First-principles data

Compound & Symmetry & System & Theory & Remark & Electron affinity [eV] & measured \\
\hline
KB5O7(OH)2·H2O & P21/c & (110) surface, ending in H over BO, from the bulk band edges & HSE06 & - & 0.07 & - \\
(021) CaPdPt$_{2}$O$_{6}$ surface & Cmmm, no. 65 & terminated by 2 O over O, from the bulk band edges & HSE06 & - & 4.12 & - \\
(10$\bar{1}$1) α-B surface & R$\bar{3}$m, no. 166 & terminated by B over B and 2 B, from the bulk band edges & HSE06 & - & 3.02 & - \\
(11$\bar{1}$) LaTaO$_{4}$ surface & C2/c, no. 15 & terminated by O over La, from the bulk band edges & HSE06 & - & 0.49 & - \\
chalcopyrite CdSiAs2 & I-42d & (001) surface, ending in half a plane of As over CdSi, from the bulk band edges & r²SCAN & - & 4.25 & CdSiAs2 (chalcopyrite, I-42d): electron affinity = 3.85 eV \\
alpha-Fe2O3 & R-3c & (0001) surface, ending in Fe over 3 O, from the bulk band edges & HSE06 & - & 2.59 & Fe2O3 (α, R-3c): electron affinity = 4.5 eV \\
(001) MgNiO$_{2}$ surface & P4/mmm, no. 123 & terminated by NiO over MgO, from the bulk band edges & r2SCAN+U & - & 2.11 & - \\
(10$\bar{1}$) Ge(SO$_{3}$)$_{2}$ surface & P2$_{1}$/c, no. 14 & terminated by O over O and O, from the bulk band edges & HSE06 & - & 4.16 & - \\
(010) SrCa(CO$_{3}$)$_{2}$ surface & Pmc2$_{1}$, no. 26 & terminated by O over C, from the bulk band edges & r²SCAN & - & 1.57 & - \\
LaInTeO6 & P-31c & (10-10) surface, ending in In (out of InTeO2) over 2 O, TeO2 (out of InTeO2) and 2 O, from the bulk band edges & HSE06 & - & 2.44 & - \\
(010) BaY$_{2}$Si$_{2}$O$_{7}$F$_{2}$ surface & P$\bar{1}$, no. 2 & terminated by F over O, from the bulk band edges & r²SCAN & - & 0.70 & - \\
(101) Ca$_{6}$MoO$_{8}$ surface & I4/mmm, no. 139 & terminated by half a layer of Ca over O, from the bulk band edges & r2SCAN+U & - & 1.82 & - \\
Mg3CdSe4 & P-43m & (110) surface, ending in MgCdSe2 over Mg2Se2, from the bulk band edges & r2SCAN+rVV10 & - & 3.95 & - \\
(011) ordered Ga$_{0.75}$Al$_{0.25}$N surface & Pm, no. 6 & terminated by Ga$_{2}$N$_{2}$ over GaAlN$_{2}$, from the bulk band edges & r²SCAN & - & 3.14 & - \\
(001) Ba$_{2}$InO$_{3}$F surface & P4/nmm, no. 129 & terminated by F over Ba, from the bulk band edges & HSE06 & - & 0.49 & - \\
(001) AgPdGaO$_{4}$ surface & Imma, no. 74 & terminated by half a layer of Ag over 2 O, from the bulk band edges & HSE06 & - & 4.80 & - \\
(010) Cs$_{2}$MnV$_{2}$O$_{6}$Br$_{2}$ surface & Cmm2, no. 35 & terminated by O over Cs, from the bulk band edges & HSE06 & - & 2.55 & - \\
(100) RbGd$_{2}$CuS$_{4}$ surface & Cmcm, no. 63 & terminated by RbGd$_{2}$CuS$_{4}$ over RbGd$_{2}$CuS$_{4}$, from the bulk band edges & r²SCAN & - & 3.11 & - \\
(010) Pr$_{3}$AsS$_{5}$Cl$_{2}$ surface & Cc, no. 9 & terminated by 2 Cl over 3 Pr, As and 2 S, from the bulk band edges & HSE06 & 4f levels left out & 3.04 & - \\
(10$\bar{1}$0) hexagonal BaH$_{2}$ surface & - & terminated by half a layer of H over BaH, from the bulk band edges & HSE06 & - & 1.66 & - \\
(010) ScTaO$_{4}$ surface & Pnc2, no. 30 & terminated by O over O and ScTa, from the bulk band edges & r²SCAN & - & 4.00 & - \\
Ba2Ni3O8 & C2/m & (110) surface, ending in O over O and Ba, from the bulk band edges & HSE06 & - & 2.75 & - \\
(100) NaCl-type NdN surface & - & terminated by NdN over NdN, from the bulk band edges & HSE06 & 4f levels left out & 2.89 & - \\
Ti3O3N2 & Cmcm & (100) surface, ending in Ti3O3N2 over Ti3O3N2, from the bulk band edges & r²SCAN & - & 4.08 & - \\
(11$\bar{2}$0) Mg$_{2}$InSbO$_{6}$ surface & R3, no. 146 & terminated by O over O and O, from the bulk band edges & HSE06 & - & 4.67 & - \\
Pb5Zr2Ti3O15 & Pmm2 & (010) surface, ending in half a plane of PbO over ZrO2, PbO and TiO2, from the bulk band edges & HSE06 & - & 2.74 & - \\
SrIrO4 & C2/c & (111) surface, ending in O over O and O, from the bulk band edges & r²SCAN & - & 5.13 & - \\
(100) ordered Mg$_{0.75}$Hg$_{0.25}$Se surface & Pmn2$_{1}$, no. 31 & terminated by MgHgSe$_{2}$ over Mg$_{2}$Se$_{2}$, from the bulk band edges & HSE06 & - & 4.11 & - \\
(001) BaBAsS$_{4}$ surface & Pnma, no. 62 & terminated by Ba over 2 S, from the bulk band edges & HSE06 & - & 2.00 & - \\
(110) Rb$_{8}$ZrMo$_{6}$O$_{24}$ surface & C2/m, no. 12 & terminated by O over Rb and 2 O, from the bulk band edges & HSE06 & - & 2.22 & - \\
Bi3InSn2Se8 & C2/m & (20-1) surface, ending in half a plane of Bi over Sn, from the bulk band edges & r2SCAN+rVV10 & - & 4.20 & - \\
Ba3Ga2N4 & Pnna & (001) surface, ending in 3 Ba over 2 N, from the bulk band edges & HSE06 & - & -0.22 & - \\